| crystal | space group | functional | result |
|---|---|---|---|
| MgRhZn | Imma | PBEsol+DMFT | theoretical band-gap energy 0.00 eV |
| tetragonal AsCaCu₂Si | I4mm | WC | electronic DOS in a window of about ±0.2 eV centered on the Fermi energy 0.214 states/eV per atom |